Computed values

the surface reaction cyclo[CCH(O)CH2CH2CHCH](ads) → cyclo[CCH(O)CH2CHCHCH](ads) + H(ads) on Ru(10-11) was studied in rev-vdW-DF2, where its transition-state C–H bond length for the bond being broken equals 1.50 Å, its magnitude of the TS imaginary frequency with the slab atoms held fixed equals 907 cm-1, its net QTAIM charge on the adsorbate in the transition state equals -1.04 e and its ΔZPE‡ (forward) equals -0.13 eV.
Within rev-vdW-DF2, the conversion of adsorbed CHC(O)O and adsorbed oxygen into adsorbed CC(O)O and adsorbed OH on Mo(321) is found to have a transition-state C–H bond length for the bond being broken of 1.53 Å, a forming H-O bond distance at the TS of 1.25 Å, a magnitude of the TS imaginary frequency with the slab atoms held fixed of 1483 cm-1, a net QTAIM charge on the adsorbate in the transition state of -2.57 e and a ΔZPE‡ (forward) of -0.11 eV.
Within rev-vdW-DF2, CH2CHOH* dissociation to CH2COH* + H* at the (111) surface of iridium is found to have a transition-state C–H bond length for the bond being broken of 1.19 Å, a magnitude of the TS imaginary frequency with the slab atoms held fixed of 85 cm-1, a net QTAIM charge on the adsorbate in the transition state of -0.08 e and a ΔZPE‡ (forward) of -0.08 eV.
Within rev-vdW-DF2, the surface reaction cyclo[C(C)CHCHCHCH](ads) → cyclo[C(C)CCHCHCH](ads) + H(ads) on Rh(211) is found to have a transition-state C–H bond length for the bond being broken of 1.63 Å, a magnitude of the TS imaginary frequency with the slab atoms held fixed of 798 cm-1, a net QTAIM charge on the adsorbate in the transition state of -0.46 e and a ΔZPE‡ (forward) of -0.12 eV.